Relaxed structures from a DFT study of the reaction SnH4(g) → SnH3* + H* (dissociative adsorption) at the two atoms of the upper terrace's last dimer (bare Si and bare Si) on clean Si(001)-2×1 with rebonded SB steps

They can include metastable forms and reference structures, such as a clean host or a free molecule. Learned potentials proposed many of the starting structures, and made any amorphous part.

A slab (H68Si204Sn), relaxed in r2SCAN+rVV10 with the first 128 atoms held:
273
Lattice="15.3748 0 0 0 30.7495 0 0 0 25" pbc="T T F"
H 1.922 0.789 6
H 5.766 0.789 6
H 9.609 0.789 6
H 13.453 0.789 6
H 1.922 3.055 6
H 5.766 3.055 6
H 9.609 3.055 6
H 13.453 3.055 6
H 1.922 4.633 6
H 5.766 4.633 6
H 9.609 4.633 6
H 13.453 4.633 6
H 1.922 6.899 6
H 5.766 6.899 6
H 9.609 6.899 6
H 13.453 6.899 6
H 1.922 8.476 6
H 5.766 8.476 6
H 9.609 8.476 6
H 13.453 8.476 6
H 1.922 10.742 6
H 5.766 10.742 6
H 9.609 10.742 6
H 13.453 10.742 6
H 1.922 12.32 6
H 5.766 12.32 6
H 9.609 12.32 6
H 13.453 12.32 6
H 1.922 14.586 6
H 5.766 14.586 6
H 9.609 14.586 6
H 13.453 14.586 6
H 1.922 16.164 6
H 5.766 16.164 6
H 9.609 16.164 6
H 13.453 16.164 6
H 1.922 18.43 6
H 5.766 18.43 6
H 9.609 18.43 6
H 13.453 18.43 6
H 1.922 20.007 6
H 5.766 20.007 6
H 9.609 20.007 6
H 13.453 20.007 6
H 1.922 22.273 6
H 5.766 22.273 6
H 9.609 22.273 6
H 13.453 22.273 6
H 1.922 23.851 6
H 5.766 23.851 6
H 9.609 23.851 6
H 13.453 23.851 6
H 1.922 26.117 6
H 5.766 26.117 6
H 9.609 26.117 6
H 13.453 26.117 6
H 1.922 27.695 6
H 5.766 27.695 6
H 9.609 27.695 6
H 13.453 27.695 6
H 1.922 29.961 6
H 5.766 29.961 6
H 9.609 29.961 6
H 13.453 29.961 6
Si 1.922 1.922 6.968
Si 5.766 1.922 6.968
Si 9.609 1.922 6.968
Si 13.453 1.922 6.968
Si 1.922 5.766 6.968
Si 5.766 5.766 6.968
Si 9.609 5.766 6.968
Si 13.453 5.766 6.968
Si 1.922 9.609 6.968
Si 5.766 9.609 6.968
Si 9.609 9.609 6.968
Si 13.453 9.609 6.968
Si 1.922 13.453 6.968
Si 5.766 13.453 6.968
Si 9.609 13.453 6.968
Si 13.453 13.453 6.968
Si 1.922 17.297 6.968
Si 5.766 17.297 6.968
Si 9.609 17.297 6.968
Si 13.453 17.297 6.968
Si 1.922 21.14 6.968
Si 5.766 21.14 6.968
Si 9.609 21.14 6.968
Si 13.453 21.14 6.968
Si 1.922 24.984 6.968
Si 5.766 24.984 6.968
Si 9.609 24.984 6.968
Si 13.453 24.984 6.968
Si 1.922 28.828 6.968
Si 5.766 28.828 6.968
Si 9.609 28.828 6.968
Si 13.453 28.828 6.968
Si 0 1.922 8.327
Si 3.844 1.922 8.327
Si 7.687 1.922 8.327
Si 11.531 1.922 8.327
Si 0 5.766 8.327
Si 3.844 5.766 8.327
Si 7.687 5.766 8.327
Si 11.531 5.766 8.327
Si 0 9.609 8.327
Si 3.844 9.609 8.327
Si 7.687 9.609 8.327
Si 11.531 9.609 8.327
Si 0 13.453 8.327
Si 3.844 13.453 8.327
Si 7.687 13.453 8.327
Si 11.531 13.453 8.327
Si 0 17.297 8.327
Si 3.844 17.297 8.327
Si 7.687 17.297 8.327
Si 11.531 17.297 8.327
Si 0 21.14 8.327
Si 3.844 21.14 8.327
Si 7.687 21.14 8.327
Si 11.531 21.14 8.327
Si 0 24.984 8.327
Si 3.844 24.984 8.327
Si 7.687 24.984 8.327
Si 11.531 24.984 8.327
Si 0 28.828 8.327
Si 3.844 28.828 8.327
Si 7.687 28.828 8.327
Si 11.531 28.828 8.327
Si 0 3.834 9.617
Si 7.687 3.834 9.616
Si 3.843 3.854 9.614
Si 11.531 3.854 9.614
Si 0.011 11.528 9.627
Si 3.884 11.518 9.613
Si 7.694 11.531 9.61
Si 11.583 11.518 9.611
Si 0.012 26.907 9.618
Si 3.889 26.923 9.618
Si 7.7 26.907 9.617
Si 11.578 26.923 9.618
Si 3.854 15.374 9.676
Si 7.654 15.372 9.672
Si 11.541 15.375 9.674
Si 15.34 15.373 9.673
Si 3.873 19.217 9.716
Si 7.655 19.218 9.71
Si 11.56 19.217 9.717
Si 15.341 19.218 9.711
Si 3.852 23.06 9.674
Si 7.654 23.063 9.672
Si 11.54 23.06 9.674
Si 15.34 23.062 9.673
Si 3.84 7.711 9.783
Si 7.685 7.705 9.793
Si 11.529 7.71 9.782
Si 15.371 7.707 9.8
Si 3.84 30.737 9.794
Si 7.684 30.725 9.784
Si 11.527 30.737 9.793
Si 15.372 30.724 9.784
Si 1.923 3.846 10.941
Si 5.764 3.844 10.939
Si 9.61 3.842 10.936
Si 13.45 3.846 10.941
Si 1.956 11.486 10.896
Si 9.646 11.478 10.854
Si 5.789 11.559 10.949
Si 1.953 26.945 10.886
Si 9.641 26.943 10.885
Si 13.485 11.56 10.98
Si 9.594 15.346 10.964
Si 1.907 15.351 10.965
Si 1.915 19.215 11.011
Si 9.603 19.211 11.013
Si 1.906 23.078 10.965
Si 9.594 23.077 10.964
Si 5.802 26.865 10.969
Si 13.489 26.865 10.971
Si 5.752 15.397 11.082
Si 13.435 15.403 11.082
Si 5.748 23.024 11.079
Si 13.435 23.024 11.081
Si 1.924 7.743 11.233
Si 9.61 7.744 11.224
Si 5.757 7.761 11.227
Si 13.441 7.758 11.234
Si 5.768 19.213 11.184
Si 13.454 19.214 11.187
Si 1.911 30.702 11.229
Si 5.767 30.687 11.228
Si 9.598 30.7 11.229
Si 13.454 30.686 11.228
Si 1.928 13.384 12.214
Si 9.617 13.361 12.184
Si 1.927 25.049 12.203
Si 9.612 25.047 12.203
Si 1.901 17.262 12.312
Si 9.585 17.256 12.315
Si 1.902 21.166 12.314
Si 9.587 21.165 12.313
Si 5.653 5.693 12.45
Si 9.717 5.683 12.447
Si 5.739 13.429 12.354
Si 13.414 13.444 12.364
Si 5.733 24.983 12.357
Si 13.42 24.983 12.359
Si 1.815 2.011 12.458
Si 5.864 2.003 12.457
Si 9.501 2.01 12.458
Si 13.551 2.003 12.456
Si 2.029 5.683 12.458
Si 13.341 5.69 12.456
Si 5.656 9.837 12.528
Si 9.708 9.82 12.493
Si 1.998 28.643 12.538
Si 9.686 28.64 12.537
Si 2.021 9.794 12.559
Si 13.325 9.812 12.578
Si 5.775 17.246 12.557
Si 13.459 17.249 12.561
Si 5.775 21.177 12.556
Si 13.46 21.178 12.561
Si 5.659 28.623 12.551
Si 13.347 28.624 12.553
Si 3.841 2.906 13.197
Si 11.528 2.904 13.197
Si 7.683 4.793 13.17
Si 15.37 4.794 13.187
Si 7.679 27.73 13.347
Si 15.367 27.731 13.347
Si 15.368 10.689 13.353
Si 7.695 10.648 13.459
Si 3.811 12.908 13.621
Si 11.48 12.908 13.614
Si 0.032 13.146 13.573
Si 7.74 13.169 13.568
Si 0.037 25.276 13.571
Si 7.723 25.276 13.57
Si 3.801 25.504 13.614
Si 11.486 25.501 13.614
Si 0.105 17.093 13.836
Si 3.744 17.112 13.794
Si 7.789 17.094 13.841
Si 11.427 17.11 13.801
Si 0.106 21.329 13.837
Si 3.745 21.307 13.797
Si 7.792 21.33 13.835
Si 11.428 21.305 13.8
Si 7.682 2.573 13.897
Si 15.369 2.566 13.899
Si 3.845 5.139 13.909
Si 11.526 5.138 13.907
Si 3.838 10.418 14.023
Si 11.467 10.419 14.027
Si 3.813 27.995 13.986
Si 11.499 27.993 13.986
Si 2.88 14.925 14.399
Si 10.549 14.926 14.406
Si 2.877 23.489 14.405
Si 10.556 23.487 14.404
Si 2.917 19.209 14.541
Si 10.585 19.208 14.537
Si 0.695 19.211 14.802
Si 8.365 19.214 14.812
H 9.148 7.672 14.994
Si 0.655 15.011 15.021
Si 8.332 15.017 15.034
Si 0.653 23.412 15.019
Si 8.334 23.412 15.022
H 7.759 10.155 15.074
H 6.304 7.787 15.331
Sn 7.824 8.422 15.748
H 8.031 8.756 17.402

A slab (H68Si204Sn), relaxed in r2SCAN+rVV10 with the first 128 atoms held:
273
Lattice="15.3748 0 0 0 30.7495 0 0 0 25" pbc="T T F"
H 1.922 0.789 6
H 5.766 0.789 6
H 9.609 0.789 6
H 13.453 0.789 6
H 1.922 3.055 6
H 5.766 3.055 6
H 9.609 3.055 6
H 13.453 3.055 6
H 1.922 4.633 6
H 5.766 4.633 6
H 9.609 4.633 6
H 13.453 4.633 6
H 1.922 6.899 6
H 5.766 6.899 6
H 9.609 6.899 6
H 13.453 6.899 6
H 1.922 8.476 6
H 5.766 8.476 6
H 9.609 8.476 6
H 13.453 8.476 6
H 1.922 10.742 6
H 5.766 10.742 6
H 9.609 10.742 6
H 13.453 10.742 6
H 1.922 12.32 6
H 5.766 12.32 6
H 9.609 12.32 6
H 13.453 12.32 6
H 1.922 14.586 6
H 5.766 14.586 6
H 9.609 14.586 6
H 13.453 14.586 6
H 1.922 16.164 6
H 5.766 16.164 6
H 9.609 16.164 6
H 13.453 16.164 6
H 1.922 18.43 6
H 5.766 18.43 6
H 9.609 18.43 6
H 13.453 18.43 6
H 1.922 20.007 6
H 5.766 20.007 6
H 9.609 20.007 6
H 13.453 20.007 6
H 1.922 22.273 6
H 5.766 22.273 6
H 9.609 22.273 6
H 13.453 22.273 6
H 1.922 23.851 6
H 5.766 23.851 6
H 9.609 23.851 6
H 13.453 23.851 6
H 1.922 26.117 6
H 5.766 26.117 6
H 9.609 26.117 6
H 13.453 26.117 6
H 1.922 27.695 6
H 5.766 27.695 6
H 9.609 27.695 6
H 13.453 27.695 6
H 1.922 29.961 6
H 5.766 29.961 6
H 9.609 29.961 6
H 13.453 29.961 6
Si 1.922 1.922 6.968
Si 5.766 1.922 6.968
Si 9.609 1.922 6.968
Si 13.453 1.922 6.968
Si 1.922 5.766 6.968
Si 5.766 5.766 6.968
Si 9.609 5.766 6.968
Si 13.453 5.766 6.968
Si 1.922 9.609 6.968
Si 5.766 9.609 6.968
Si 9.609 9.609 6.968
Si 13.453 9.609 6.968
Si 1.922 13.453 6.968
Si 5.766 13.453 6.968
Si 9.609 13.453 6.968
Si 13.453 13.453 6.968
Si 1.922 17.297 6.968
Si 5.766 17.297 6.968
Si 9.609 17.297 6.968
Si 13.453 17.297 6.968
Si 1.922 21.14 6.968
Si 5.766 21.14 6.968
Si 9.609 21.14 6.968
Si 13.453 21.14 6.968
Si 1.922 24.984 6.968
Si 5.766 24.984 6.968
Si 9.609 24.984 6.968
Si 13.453 24.984 6.968
Si 1.922 28.828 6.968
Si 5.766 28.828 6.968
Si 9.609 28.828 6.968
Si 13.453 28.828 6.968
Si 0 1.922 8.327
Si 3.844 1.922 8.327
Si 7.687 1.922 8.327
Si 11.531 1.922 8.327
Si 0 5.766 8.327
Si 3.844 5.766 8.327
Si 7.687 5.766 8.327
Si 11.531 5.766 8.327
Si 0 9.609 8.327
Si 3.844 9.609 8.327
Si 7.687 9.609 8.327
Si 11.531 9.609 8.327
Si 0 13.453 8.327
Si 3.844 13.453 8.327
Si 7.687 13.453 8.327
Si 11.531 13.453 8.327
Si 0 17.297 8.327
Si 3.844 17.297 8.327
Si 7.687 17.297 8.327
Si 11.531 17.297 8.327
Si 0 21.14 8.327
Si 3.844 21.14 8.327
Si 7.687 21.14 8.327
Si 11.531 21.14 8.327
Si 0 24.984 8.327
Si 3.844 24.984 8.327
Si 7.687 24.984 8.327
Si 11.531 24.984 8.327
Si 0 28.828 8.327
Si 3.844 28.828 8.327
Si 7.687 28.828 8.327
Si 11.531 28.828 8.327
Si -0.001 3.834 9.616
Si 7.687 3.834 9.616
Si 3.843 3.854 9.615
Si 11.529 3.854 9.614
Si 0.011 11.54 9.637
Si 3.88 11.525 9.625
Si 7.699 11.523 9.603
Si 11.575 11.511 9.624
Si 0.01 26.908 9.619
Si 3.887 26.922 9.621
Si 7.698 26.907 9.618
Si 11.576 26.922 9.619
Si 3.869 15.373 9.662
Si 7.663 15.372 9.668
Si 11.537 15.378 9.672
Si 15.324 15.374 9.661
Si 3.875 19.218 9.717
Si 7.663 19.217 9.709
Si 11.554 19.217 9.713
Si 15.33 19.218 9.71
Si 3.853 23.059 9.673
Si 7.653 23.062 9.671
Si 11.537 23.058 9.677
Si 15.339 23.06 9.675
Si 3.846 7.71 9.78
Si 7.69 7.704 9.794
Si 11.527 7.709 9.782
Si 15.368 7.706 9.797
Si 3.841 30.736 9.794
Si 7.685 30.724 9.784
Si 11.528 30.736 9.793
Si 15.373 30.724 9.784
Si 1.922 3.848 10.938
Si 5.764 3.844 10.939
Si 9.609 3.843 10.94
Si 13.451 3.843 10.938
Si 1.96 11.535 10.928
Si 9.625 11.474 10.877
Si 5.805 11.56 10.947
Si 1.906 15.382 10.913
Si 1.949 26.944 10.891
Si 9.639 26.94 10.887
Si 13.485 11.573 10.995
Si 9.598 15.354 10.969
Si 1.908 19.225 11.003
Si 9.605 19.198 11.019
Si 1.908 23.075 10.966
Si 9.589 23.071 10.97
Si 5.801 26.864 10.971
Si 13.488 26.863 10.971
Si 5.759 15.403 11.07
Si 13.431 15.412 11.081
Si 5.747 23.022 11.078
Si 13.435 23.017 11.086
Si 1.925 7.739 11.219
Si 9.613 7.737 11.231
Si 13.439 7.749 11.235
Si 5.765 7.751 11.226
Si 5.776 19.212 11.177
Si 13.442 19.208 11.183
Si 1.912 30.702 11.229
Si 5.768 30.686 11.228
Si 9.599 30.701 11.228
Si 13.456 30.687 11.227
Si 9.605 13.364 12.164
Si 1.934 25.044 12.205
Si 9.616 25.044 12.204
Si 5.786 13.436 12.334
Si 1.91 13.477 12.253
Si 1.89 17.265 12.275
Si 9.58 17.257 12.331
Si 1.903 21.17 12.321
Si 9.588 21.153 12.315
Si 13.367 13.465 12.365
Si 5.738 24.979 12.358
Si 13.415 24.979 12.357
Si 1.814 2.013 12.456
Si 5.866 2.003 12.455
Si 9.501 2.009 12.457
Si 13.553 2.002 12.454
Si 2.029 5.684 12.457
Si 5.658 5.686 12.454
Si 9.718 5.678 12.457
Si 13.341 5.682 12.457
Si 2.023 9.799 12.533
Si 5.681 9.818 12.539
Si 9.705 9.794 12.537
Si 5.803 17.247 12.54
Si 2.002 28.645 12.544
Si 9.688 28.641 12.537
Si 13.322 9.802 12.581
Si 13.427 17.254 12.567
Si 5.78 21.172 12.552
Si 13.454 21.164 12.563
Si 5.664 28.623 12.554
Si 13.35 28.624 12.553
Si 3.843 2.905 13.192
Si 11.528 2.901 13.193
Si 7.686 4.789 13.187
Si 15.371 4.791 13.187
Si 7.706 10.738 13.328
Si 15.361 10.65 13.337
Si 7.684 27.727 13.346
Si 15.371 27.738 13.355
Si 3.874 12.864 13.595
Si 11.413 13.044 13.608
Si 15.357 13.106 13.557
Si 7.755 13.181 13.582
Si 0.034 25.272 13.562
Si 7.729 25.274 13.574
Si 3.803 25.483 13.614
Si 11.484 25.488 13.619
Si 3.756 17.054 13.729
Si 7.79 17.016 13.847
Si 11.398 17.096 13.818
Si 0.095 17.169 13.802
Si 0.102 21.284 13.842
Si 3.753 21.263 13.802
Si 7.791 21.342 13.836
Si 11.421 21.264 13.801
Si 7.682 2.561 13.9
Si 15.37 2.563 13.899
Si 3.845 5.135 13.906
Si 11.53 5.13 13.91
Si 3.835 10.409 13.994
Si 11.486 10.514 13.985
Si 3.819 27.986 13.987
Si 11.502 27.986 13.981
Si 2.942 14.847 14.332
Si 2.9 23.45 14.41
Si 10.575 23.462 14.413
Si 2.878 19.144 14.5
Si 8.433 19.183 14.637
Si 10.666 19.184 14.655
Si 10.653 14.99 14.839
Si 0.557 15.026 14.892
Si 0.67 19.201 14.938
Si 0.672 23.383 14.95
Si 8.35 23.413 15.023
Si 8.24 14.986 15.198
H 11.16 15.024 16.305
Sn 13.287 15.145 16.261
H 0.63 15.084 16.396
H 13.075 16.515 17.334
H 13.182 13.862 17.45

A slab (H68Si204Sn), relaxed in r2SCAN+rVV10 with the first 128 atoms held:
273
Lattice="15.3748 0 0 0 30.7495 0 0 0 25" pbc="T T F"
H 1.922 0.789 6
H 5.766 0.789 6
H 9.609 0.789 6
H 13.453 0.789 6
H 1.922 3.055 6
H 5.766 3.055 6
H 9.609 3.055 6
H 13.453 3.055 6
H 1.922 4.633 6
H 5.766 4.633 6
H 9.609 4.633 6
H 13.453 4.633 6
H 1.922 6.899 6
H 5.766 6.899 6
H 9.609 6.899 6
H 13.453 6.899 6
H 1.922 8.476 6
H 5.766 8.476 6
H 9.609 8.476 6
H 13.453 8.476 6
H 1.922 10.742 6
H 5.766 10.742 6
H 9.609 10.742 6
H 13.453 10.742 6
H 1.922 12.32 6
H 5.766 12.32 6
H 9.609 12.32 6
H 13.453 12.32 6
H 1.922 14.586 6
H 5.766 14.586 6
H 9.609 14.586 6
H 13.453 14.586 6
H 1.922 16.164 6
H 5.766 16.164 6
H 9.609 16.164 6
H 13.453 16.164 6
H 1.922 18.43 6
H 5.766 18.43 6
H 9.609 18.43 6
H 13.453 18.43 6
H 1.922 20.007 6
H 5.766 20.007 6
H 9.609 20.007 6
H 13.453 20.007 6
H 1.922 22.273 6
H 5.766 22.273 6
H 9.609 22.273 6
H 13.453 22.273 6
H 1.922 23.851 6
H 5.766 23.851 6
H 9.609 23.851 6
H 13.453 23.851 6
H 1.922 26.117 6
H 5.766 26.117 6
H 9.609 26.117 6
H 13.453 26.117 6
H 1.922 27.695 6
H 5.766 27.695 6
H 9.609 27.695 6
H 13.453 27.695 6
H 1.922 29.961 6
H 5.766 29.961 6
H 9.609 29.961 6
H 13.453 29.961 6
Si 1.922 1.922 6.968
Si 5.766 1.922 6.968
Si 9.609 1.922 6.968
Si 13.453 1.922 6.968
Si 1.922 5.766 6.968
Si 5.766 5.766 6.968
Si 9.609 5.766 6.968
Si 13.453 5.766 6.968
Si 1.922 9.609 6.968
Si 5.766 9.609 6.968
Si 9.609 9.609 6.968
Si 13.453 9.609 6.968
Si 1.922 13.453 6.968
Si 5.766 13.453 6.968
Si 9.609 13.453 6.968
Si 13.453 13.453 6.968
Si 1.922 17.297 6.968
Si 5.766 17.297 6.968
Si 9.609 17.297 6.968
Si 13.453 17.297 6.968
Si 1.922 21.14 6.968
Si 5.766 21.14 6.968
Si 9.609 21.14 6.968
Si 13.453 21.14 6.968
Si 1.922 24.984 6.968
Si 5.766 24.984 6.968
Si 9.609 24.984 6.968
Si 13.453 24.984 6.968
Si 1.922 28.828 6.968
Si 5.766 28.828 6.968
Si 9.609 28.828 6.968
Si 13.453 28.828 6.968
Si 0 1.922 8.327
Si 3.844 1.922 8.327
Si 7.687 1.922 8.327
Si 11.531 1.922 8.327
Si 0 5.766 8.327
Si 3.844 5.766 8.327
Si 7.687 5.766 8.327
Si 11.531 5.766 8.327
Si 0 9.609 8.327
Si 3.844 9.609 8.327
Si 7.687 9.609 8.327
Si 11.531 9.609 8.327
Si 0 13.453 8.327
Si 3.844 13.453 8.327
Si 7.687 13.453 8.327
Si 11.531 13.453 8.327
Si 0 17.297 8.327
Si 3.844 17.297 8.327
Si 7.687 17.297 8.327
Si 11.531 17.297 8.327
Si 0 21.14 8.327
Si 3.844 21.14 8.327
Si 7.687 21.14 8.327
Si 11.531 21.14 8.327
Si 0 24.984 8.327
Si 3.844 24.984 8.327
Si 7.687 24.984 8.327
Si 11.531 24.984 8.327
Si 0 28.828 8.327
Si 3.844 28.828 8.327
Si 7.687 28.828 8.327
Si 11.531 28.828 8.327
Si -0.001 3.834 9.616
Si 7.687 3.834 9.616
Si 3.842 3.854 9.615
Si 11.53 3.854 9.614
Si 3.876 11.516 9.615
Si 7.672 11.524 9.607
Si 11.555 11.515 9.635
Si 15.366 11.53 9.62
Si 0.013 26.907 9.618
Si 3.892 26.923 9.619
Si 7.701 26.907 9.618
Si 11.579 26.923 9.618
Si 3.859 15.376 9.674
Si 7.67 15.375 9.675
Si 11.557 15.38 9.666
Si 15.347 15.377 9.668
Si 3.87 19.22 9.714
Si 7.658 19.218 9.71
Si 11.561 19.218 9.718
Si 15.336 19.216 9.714
Si 3.852 23.061 9.675
Si 7.651 23.063 9.671
Si 11.537 23.06 9.675
Si 15.339 23.063 9.671
Si 3.838 7.708 9.779
Si 7.691 7.705 9.796
Si 11.537 7.706 9.778
Si 15.371 7.707 9.8
Si 3.84 30.737 9.793
Si 7.686 30.724 9.783
Si 11.528 30.737 9.792
Si 15.372 30.724 9.783
Si 1.921 3.844 10.939
Si 5.764 3.842 10.938
Si 9.609 3.839 10.939
Si 13.452 3.844 10.939
Si 1.94 11.49 10.878
Si 9.59 11.468 10.887
Si 1.955 26.945 10.886
Si 9.643 26.942 10.887
Si 5.786 11.569 10.965
Si 13.475 11.57 10.989
Si 1.911 15.359 10.961
Si 9.621 15.365 10.96
Si 1.913 19.22 11.009
Si 9.605 19.213 11.015
Si 1.904 23.08 10.963
Si 9.589 23.075 10.965
Si 5.804 26.868 10.971
Si 13.491 26.866 10.971
Si 5.76 15.407 11.076
Si 13.449 15.417 11.076
Si 5.748 23.029 11.08
Si 13.434 23.024 11.078
Si 1.924 7.738 11.23
Si 5.756 7.74 11.218
Si 9.626 7.722 11.221
Si 13.443 7.756 11.239
Si 5.767 19.226 11.178
Si 13.45 19.209 11.198
Si 1.911 30.703 11.228
Si 5.768 30.688 11.226
Si 9.6 30.701 11.227
Si 13.456 30.687 11.226
Si 1.921 13.387 12.195
Si 9.638 13.382 12.16
Si 1.926 25.05 12.203
Si 9.614 25.046 12.204
Si 1.897 17.269 12.311
Si 9.626 17.269 12.324
Si 1.9 21.17 12.313
Si 9.589 21.165 12.315
Si 5.742 13.452 12.359
Si 13.403 13.467 12.353
Si 5.737 24.987 12.36
Si 13.423 24.983 12.356
Si 1.812 2.011 12.458
Si 5.866 2.002 12.454
Si 9.501 2.007 12.458
Si 13.555 2.002 12.454
Si 2.03 5.679 12.458
Si 5.656 5.681 12.454
Si 9.723 5.671 12.458
Si 13.343 5.685 12.457
Si 2.011 9.801 12.532
Si 5.654 9.799 12.535
Si 9.749 9.767 12.532
Si 5.764 17.261 12.542
Si 1.999 28.645 12.536
Si 9.69 28.643 12.536
Si 13.348 9.817 12.584
Si 13.44 17.243 12.583
Si 5.776 21.184 12.561
Si 13.461 21.181 12.558
Si 5.662 28.629 12.552
Si 13.348 28.626 12.553
Si 3.841 2.901 13.192
Si 11.53 2.898 13.193
Si 7.687 4.787 13.184
Si 15.373 4.789 13.186
Si 7.721 10.623 13.278
Si 7.683 27.734 13.341
Si 15.368 27.732 13.344
Si -0.002 10.704 13.352
Si 7.748 13.078 13.533
Si 3.801 12.932 13.603
Si 11.446 13.097 13.603
Si 0.026 13.163 13.558
Si 0.037 25.278 13.571
Si 7.727 25.285 13.573
Si 3.803 25.508 13.613
Si 11.489 25.488 13.614
Si 0.1 17.096 13.836
Si 3.738 17.132 13.794
Si 7.793 17.185 13.79
Si 0.104 21.343 13.836
Si 3.742 21.318 13.796
Si 11.429 21.275 13.795
Si 7.793 21.371 13.84
Si 7.682 2.56 13.901
Si 15.369 2.561 13.903
Si 3.845 5.13 13.908
Si 11.534 5.125 13.912
Si 11.419 17.011 13.854
Si 3.822 10.444 13.987
Si 11.514 10.565 13.966
Si 3.813 27.998 13.984
Si 11.501 27.986 13.985
Si 2.873 14.947 14.397
Si 2.873 23.499 14.407
Si 10.57 23.467 14.408
Si 8.642 15.03 14.644
Si 2.919 19.225 14.557
Si 10.695 19.157 14.608
Si 8.461 19.257 14.717
Si 0.695 19.219 14.783
Si 0.655 15.018 15.014
Si 0.65 23.42 15.03
Si 8.345 23.432 15.036
Si 10.955 14.97 15.119
H 8.031 15.034 16.287
H 5.575 16.343 16.391
H 5.745 13.505 16.639
Sn 6.393 15.016 17.068
H 6.757 15.185 18.723
